DFT results

crystal	space group	functional	calculated band gap [eV]
GeSi7	I213	DD-RSH-CAM with spin-orbit coupling	1.02
rubidium niobate	C2/m	HSE06 hybrid DFT	4.45